Crystal & Space group & Method & Co orbital moment for magnetization along the c axis [μB] & Local orbital moment on Co for spin quantisation along the a axis [μB] \\
\hline
Co$_3$Ga & P6$_3$/mmc, #194 & r2SCAN with spin–orbit coupling & 0.087 & 0.076 \\